- monoclinic Ca₄CdCuO₆ (No. 12): PBEsol (remark: doubtful: the cell and its end members may not have kept one structure) enthalpy of mixing ΔH_mix from the Immm end members Ca₂CuO₃ and Ca₂CdO₃ 11.79 meV per atom